Computed values

We ran GGA-PBEsol on Mg$_{2}$SnZnO$_{4}$ [I4mm, no. 107] (at 4 GPa) and found that its relative change in volume ΔV/V$_{0}$ is -3.864 %.

We ran rev-vdW-DF2 on Pb$_{8}$C$_{7}$Ge [P3m1, no. 156] (at 6 GPa) and found that its relative change in volume ΔV/V$_{0}$ is -6.679 %.

We ran GGA-PBEsol on AgBSi [P63/mmc] (at 2.5 GPa) and found that its relative change in volume ΔV/V$_{0}$ is -2.136 %.

When KTaS$_{3}$ [R3m, no. 160] (at 6 GPa) is calculated with r²SCAN, the relative change in volume ΔV/V$_{0}$ is -7.834 %.

We ran GGA-PBE on SiC [P3m1, no. 156] (at 4.5 GPa) and found that its relative change in volume ΔV/V$_{0}$ is -2.006 %.

When YbReMnSb$_{2}$ [P3m1, no. 156] (at 4 GPa) is calculated with GGA-PBE, the relative change in volume ΔV/V$_{0}$ is -4.877 %.

We ran GGA-PBEsol on CaY2CrO6 [R-3] (at 12 GPa) and found that its relative change in volume ΔV/V$_{0}$ is -8.264 %.

We ran GGA-PBE on InAl$_{2}$P$_{3}$ [P3m1, no. 156] (at 2 GPa) and found that its relative change in volume ΔV/V$_{0}$ is -2.528 %.

When Li4CuAsF3 [P6/mmm] (at 4.5 GPa) is calculated with GGA-PBEsol, the relative change in volume ΔV/V$_{0}$ is -8.980 %.

We ran PBE+D3(BJ) on V$_{2}$SSe$_{2}$ [P$\bar{3}$m1, no. 164] (at 2 GPa) (remark: doubtful: the run may have ended in a false, metastable or unconverged electronic or spin state) and found that its relative change in volume ΔV/V$_{0}$ is -10.21 %.

When Pt$_{8}$Bi$_{2}$Te [P4/mmm, no. 123] (at 1.5 GPa) is calculated with GGA-PBEsol, the relative change in volume ΔV/V$_{0}$ is -0.848 %.

We ran r²SCAN on CuCdGaO$_{3}$ [P3m1, no. 156] (at 8 GPa) and found that its relative change in volume ΔV/V$_{0}$ is -4.744 %.

When ThAu$_{2}$ [P6/mmm, no. 191] (at 3 GPa) is calculated with r²SCAN, the relative change in volume ΔV/V$_{0}$ is -2.522 %.

When stannite Cu2CdSiTe4 [I-42m] (at 4 GPa) is calculated with GGA-PBEsol, the relative change in volume ΔV/V$_{0}$ is -5.903 %.

We ran GGA-PBE on BaPbO$_{2}$S [P4/mmm, no. 123] (at 3 GPa) and found that its relative change in volume ΔV/V$_{0}$ is -3.896 %.

When Ti$_{4}$Al$_{2}$CN [P$\bar{3}$m1, no. 164] (at 10 GPa) is calculated with GGA-PBEsol, the relative change in volume ΔV/V$_{0}$ is -5.578 %.

When ordered HfS$_{1.5}$Se$_{0.5}$ [P3m1, no. 156] (at 4 GPa) is calculated with PBE+D3(BJ), the relative change in volume ΔV/V$_{0}$ is -7.880 %.

We ran GGA-PBE on ZrSiO$_{4}$ [R$\bar{3}$m, no. 166] (at 2 GPa) and found that its relative change in volume ΔV/V$_{0}$ is -2.104 %.

We ran GGA-PBE on Pt$_{2}$Al$_{3}$ [P$\bar{3}$m1, no. 164] (at 16 GPa) and found that its relative change in volume ΔV/V$_{0}$ is -8.221 %.

We ran r2SCAN+D3(BJ) on GeC [P63/mmc] (at 2 GPa) and found that its relative change in volume ΔV/V$_{0}$ is -5.731 %.

We ran rVV10 on GeSb$_{2}$S$_{4}$ [R3m, no. 160] (at 1.5 GPa) and found that its relative change in volume ΔV/V$_{0}$ is -3.501 %.

When ZrWO$_{2}$ [P$\bar{6}$, no. 174] (at 4 GPa) is calculated with GGA-PBE, the relative change in volume ΔV/V$_{0}$ is -1.788 %.

When GaAlBN$_{3}$ [P3m1, no. 156] (at 10 GPa) is calculated with GGA-PBEsol, the relative change in volume ΔV/V$_{0}$ is -4.045 %.

We ran GGA-PBEsol on AlGaMgO4 [R3m] (at 3 GPa) and found that its relative change in volume ΔV/V$_{0}$ is -1.586 %.

When AuAg$_{3}$In$_{2}$ [P$\bar{6}$m2, no. 187] (at 2 GPa) is calculated with GGA-PBEsol, the relative change in volume ΔV/V$_{0}$ is -1.827 %.

When CdHgAsCl [P3m1] (at 1 GPa) is calculated with GGA-PBE, the relative change in volume ΔV/V$_{0}$ is -3.209 %.

We ran GGA-PBE on ordered CuS$_{0.5}$Se$_{0.5}$ [P3m1, no. 156] (at 15 GPa) and found that its relative change in volume ΔV/V$_{0}$ is -13.67 %.

When ordered PbS$_{0.75}$Se$_{0.25}$ [R$\bar{3}$m, no. 166] (at 6 GPa) is calculated with GGA-PBE, the relative change in volume ΔV/V$_{0}$ is -9.098 %.

When σ-Ta2Al [P42/mnm] (at 7.5 GPa) is calculated with r²SCAN, the relative change in volume ΔV/V$_{0}$ is -3.700 %.

When NbWMo$_{2}$Se$_{8}$ [P3m1, no. 156] (at 4 GPa) is calculated with PBE+D3(BJ), the relative change in volume ΔV/V$_{0}$ is -6.059 %.

We ran GGA-PBE on high-temperature hexagonal CsCuCl$_{3}$ (at 2 GPa) and found that its relative change in volume ΔV/V$_{0}$ is -9.835 %.

When ordered Hf$_{0.5}$Zr$_{0.5}$N [P4/mmm, no. 123] (at 6 GPa) is calculated with GGA-PBEsol, the relative change in volume ΔV/V$_{0}$ is -2.030 %.